Calculated properties

| Formula | Space group | System | Functional | Remark | Result |
|---|---|---|---|---|---|
| monoclinic KAuICl | Cm, #8 | - | r²SCAN | - | highest Γ-point phonon frequency of the simulation cell 308.4 cm⁻¹; ΔH_mix relative to KAuCl2 (R-3m) and KAuI2 (R-3m) 3.348 meV/atom |
| monoclinic AlGa4N4P | Cm, #8 | - | r²SCAN | - | highest Γ-point phonon frequency of the simulation cell 703.9 cm⁻¹; ΔH_mix relative to Al5N4P (Imm2) and Ga5N4P (Imm2) -22.93 meV/atom |
| rhombohedral Sr3VAsO8 | R3m, #160 | - | GGA-PBEsol | - | highest Γ-point phonon frequency of the simulation cell 885.1 cm⁻¹ |
| tetragonal MoO3 | P-421m, #113 | - | SG4 | - | highest Γ-point phonon frequency of the simulation cell 995.5 cm⁻¹ |
| As3P | P-1 | - | r2SCAN+D3(BJ) | - | highest Γ-point phonon frequency of the simulation cell 355.0 cm⁻¹; ΔE_mix vs. Cmce P and Cmce As 22.77 meV/atom |
| trigonal Co2Pt | P-3m1, #164 | - | EAM (force field) | - | highest Γ-point phonon frequency of the simulation cell 276.2 cm⁻¹ |
| monoclinic InGaAl4P2Sb4 | Cm, #8 | - | HSE | - | highest Γ-point phonon frequency of the simulation cell 430.4 cm⁻¹; ΔH_mix relative to GaAl2PSb2 (Imm2) and InAl2PSb2 (Imm2) 1.134 meV/atom |
| trigonal RbCdSbBr6 | P312, #149 | - | r²SCAN | - | highest Γ-point phonon frequency of the simulation cell 175.0 cm⁻¹ |
| rhombohedral Pd3In | R-3m, #166 | - | PET-OMat-S (machine-learned potential) | - | highest Γ-point phonon frequency of the simulation cell 187.8 cm⁻¹ |
| RbLi2Bi | Pmmn | on the lattice of CsLi2Bi | PBEsol+SOC | doubtful: differences from other cells or methods may come from unequal k-meshes, smearings or other settings | highest Γ-point phonon frequency of the simulation cell 361.2 cm⁻¹ |
| monoclinic Pb6SeSTe4 | C2/m, #12 | - | HSE | - | highest Γ-point phonon frequency of the simulation cell 165.0 cm⁻¹; ΔH_mix relative to Pb3SeTe2 (P-3m1) and Pb3STe2 (P-3m1) 0.956 meV/atom |
| Ba3GeS2O3 | R3m | - | MACE-MPA-0 (machine-learned potential) | - | highest Γ-point phonon frequency of the simulation cell 636.8 cm⁻¹ |
| orthorhombic Sn2Si2CGe3 | Amm2, #38 | - | GFN1-xTB (tight binding) | - | highest Γ-point phonon frequency of the simulation cell 503.4 cm⁻¹ |
| RhAsSe | P213 | - | PET-OMAD-S+D3(BJ) (machine-learned potential) | - | highest Γ-point phonon frequency of the simulation cell 281.0 cm⁻¹ |
| Pb6S2Te3Se | Amm2 | - | GGA-PBEsol | - | highest Γ-point phonon frequency of the simulation cell 187.8 cm⁻¹ |
| MgZnGeO4 | Cmc21 | - | MACE-MPA-0+D3(BJ) (machine-learned potential) | - | highest Γ-point phonon frequency of the simulation cell 664.2 cm⁻¹ |
| orthorhombic Fe2AlV | Cmmm, #65 | - | MACE-MPA-0 (machine-learned potential) | - | highest Γ-point phonon frequency of the simulation cell 343.8 cm⁻¹ |
| triclinic AuCdGaTe3 | P1, #1 | - | r²SCAN | - | highest Γ-point phonon frequency of the simulation cell 213.6 cm⁻¹ |
| ZnInGaTe3S | P1 | - | r²SCAN | - | highest Γ-point phonon frequency of the simulation cell 301.6 cm⁻¹; ΔH_mix relative to ZnInGaTe4 (I-4) and ZnInGaS4 (I-4) 25.99 meV/atom |
| cubic Cs2PoCl6 | Fm-3m, #225 | - | GGA-PBEsol | - | highest Γ-point phonon frequency of the simulation cell 281.2 cm⁻¹; Poisson's ratio from the Hill-averaged bulk and shear moduli 0.265; isotropic aggregate VP 2.159 km/s; S-wave velocity of the polycrystalline material 1.222 km/s; θD from elastic constants 126.8 K |
| Ag2ZnSnS4 | I-42m | - | PET-OMat-S (machine-learned potential) | - | highest Γ-point phonon frequency of the simulation cell 320.1 cm⁻¹ |
| triclinic Hf2S4BrCl3 | P1, #1 | - | HSE06+D3 | - | highest Γ-point phonon frequency of the simulation cell 572.6 cm⁻¹; ΔH_mix relative to HfS2Br2 (P-1) and HfS2Cl2 (P-1) 1.602 meV/atom |
| MgZn3O2S2 | Pmm2 | - | SevenNet-0 (machine-learned potential) | - | highest Γ-point phonon frequency of the simulation cell 535.4 cm⁻¹ |
| tetragonal NbVF6 | I4/mmm, #139 | +0.5% uniaxial strain along [110] | CHGNet 0.3.0 (machine-learned potential) | - | highest Γ-point phonon frequency of the simulation cell 452.2 cm⁻¹; E_strained − E_unstrained 0.196 meV/atom; uniaxial stress (tension positive) 0.732 GPa |